Computed values

C interstitial near the amorphous Al2O3/amorphous InGaZn4O7 interface (in amorphous Al2O3, 2.0 Å from interface 2, coordinated by 1 Al and 2 O in charge state +2 and by 2 Al and 1 O in charge state 0) was studied in HISS (remark: one site in one model; a metastable level in HSE06; not converged with the cell's size; the same calculation in HSE06 missed its lab check), where its +1/0 CTL referenced to the VBM of amorphous InGaZn4O7 equals 3.18 eV.
substitutional nitrogen (N_O) near the interface in an amorphous HfO2-on-InGaZn4O7 stack, both layers amorphous (d_int = 0.5 Å (in a-InGaZn4O7, from interface #1)) was studied in HISS (remark: one site in one model; a metastable level in HSE06; the glass itself may hold the carrier; the defect moves or rebonds away from this site; its depth differs with its charge; the same calculation in HSE06 missed its lab check), where its +3/+2 CTL referenced to the VBM of amorphous InGaZn4O7 equals 2.99 eV.